Q: What does r2SCAN give for a thin film exposing the (101) face of CrAl₄ (thickness ≈ 12 Å, indexed as {215} in the underlying tetragonal cell, Ga substituted for the outermost Al) (remark: doubtful)?
A: The WF is 4.43 eV.

Task: estimate the PBEsol result for the TiSe₂ (0 0 1) surface [Fd3̄m, No. 227] (12.6 Å thick film).
Answer: WF 5.46 eV

Task: estimate the r2SCAN+SOC result for the KAgInCl₆ (1 0 0) surface [C2, No. 5] (3.5 Å thick film).
Answer: WF 6.36 eV

Q: What does HSEsol give for the CoNi₃ (112̄0) surface [P6̄m2, No. 187] (4.9 Å thick film) (remark: doubtful: the cells may be in different spin or electronic states, so their differences needn't come from the stated change)?
A: The WF is 4.36 eV.

Task: estimate the r2SCAN result for the SrNiGe₃ (1 0 0) surface [I4mm, No. 107] (4.3 Å thick film).
Answer: WF 3.84 eV

Task: estimate the r2SCAN result for the Zr₂Ti₂CN₃ (112̄0) surface [R3m, No. 160] (6.3 Å thick film).
Answer: WF 3.02 eV

Task: estimate the PBEsol result for the Cr₂Rh₃Pt₄ (0 0 1) surface [C2/m, No. 12] (15.3 Å thick film) (remark: not the ground state).
Answer: WF 4.80 eV

Q: What does r2SCAN give for the (11-20) surface of Sr6Pt2Pd [P-31m] (11.0 Å film)?
A: The WF is 2.52 eV.